Calculated properties

isolated neutral Cl–Cu diatomic system, lowest electronic state found; scalar-relativistic r2SCAN; energy of the HOMO with the atoms 0.2 Å apart: -4.04 eV; energy of the HOMO with the atoms 0.25 Å apart: -4.07 eV; energy of the HOMO with the atoms 0.3 Å apart: -3.80 eV; energy of the HOMO with the atoms 0.35 Å apart: -3.33 eV; energy of the HOMO with the atoms 0.4 Å apart: -3.10 eV; energy of the HOMO with the atoms 0.45 Å apart: -2.92 eV
isolated neutral Sr–Ag diatomic system, lowest electronic state found; scalar-relativistic r2SCAN; energy of the HOMO with the atoms 0.7 Å apart: -3.02 eV; energy of the HOMO with the atoms 0.8 Å apart: -2.89 eV; energy of the HOMO with the atoms 0.9 Å apart: -2.72 eV; energy of the HOMO with the atoms 1 Å apart: -2.71 eV; energy of the HOMO with the atoms 1.1 Å apart: -2.73 eV; energy of the HOMO with the atoms 1.2 Å apart: -2.72 eV
isolated neutral Y–Cs diatomic system, lowest electronic state found; scalar-relativistic r2SCAN; energy of the HOMO with the atoms 2.4 Å apart: -2.89 eV; energy of the HOMO with the atoms 2.6 Å apart: -2.91 eV; energy of the HOMO with the atoms 2.8 Å apart: -2.83 eV; energy of the HOMO with the atoms 3 Å apart: -2.69 eV; energy of the HOMO with the atoms 3.25 Å apart: -2.48 eV
neutral Ir atom interacting with a second neutral Ir atom in vacuum, lowest electronic state found; scalar-relativistic r2SCAN; energy of the HOMO with the atoms 0.45 Å apart: -4.60 eV; energy of the HOMO with the atoms 0.5 Å apart: -3.43 eV; energy of the HOMO with the atoms 0.6 Å apart: -4.04 eV; energy of the HOMO with the atoms 0.7 Å apart: -4.68 eV; energy of the HOMO with the atoms 0.8 Å apart: -5.29 eV; energy of the HOMO with the atoms 0.9 Å apart: -5.30 eV
isolated neutral Li–Ga diatomic system, lowest electronic state found; scalar-relativistic r2SCAN; energy of the HOMO with the atoms 1.3 Å apart: -4.27 eV; energy of the HOMO with the atoms 1.4 Å apart: -4.10 eV; energy of the HOMO with the atoms 1.5 Å apart: -3.94 eV; energy of the HOMO with the atoms 1.6 Å apart: -3.81 eV; energy of the HOMO with the atoms 1.8 Å apart: -3.58 eV; energy of the HOMO with the atoms 2 Å apart: -3.41 eV
isolated neutral Ni–Te diatomic system, lowest electronic state found; scalar-relativistic r2SCAN; energy of the HOMO with the atoms 0.3 Å apart: -2.74 eV; energy of the HOMO with the atoms 0.35 Å apart: -3.35 eV; energy of the HOMO with the atoms 0.4 Å apart: -3.42 eV; energy of the HOMO with the atoms 0.45 Å apart: -7.29 eV; energy of the HOMO with the atoms 0.5 Å apart: -7.17 eV; energy of the HOMO with the atoms 0.6 Å apart: -6.72 eV
isolated neutral S–Au diatomic system, lowest electronic state found; scalar-relativistic r2SCAN; energy of the HOMO with the atoms 1.3 Å apart: -5.25 eV; energy of the HOMO with the atoms 1.4 Å apart: -5.22 eV; energy of the HOMO with the atoms 1.5 Å apart: -5.24 eV; energy of the HOMO with the atoms 1.6 Å apart: -5.30 eV; energy of the HOMO with the atoms 1.8 Å apart: -5.46 eV; energy of the HOMO with the atoms 2 Å apart: -5.62 eV
an isolated pair of neutral B and Re atoms, lowest electronic state found; scalar-relativistic r2SCAN; energy of the HOMO with the atoms 1.1 Å apart: -4.54 eV; energy of the HOMO with the atoms 1.2 Å apart: -4.94 eV; energy of the HOMO with the atoms 1.3 Å apart: -5.16 eV; energy of the HOMO with the atoms 1.4 Å apart: -5.27 eV; energy of the HOMO with the atoms 1.5 Å apart: -5.35 eV; energy of the HOMO with the atoms 1.6 Å apart: -5.43 eV